Crystal; Space group; Case; Functional; ¹³C hyperfine A-tensor eigenvalue closest to zero [MHz]; Intermediate-magnitude principal value of the ¹³C hyperfine tensor [MHz]; ¹³C hyperfine tensor eigenvalue with the largest absolute value [MHz]; Core-polarization correction to the ¹³C Fermi-contact hyperfine coupling [MHz]
C; Fd-3m; zinc on a lattice site, charge +1, spin 3/2, about Td symmetry, nucleus: C with 4 C at 1.50 to 1.55 Å, 1.5 Å from the atom with the most spin, mean of 12 alike; HSE06; -2.05; -4.82; -5.70; -0.53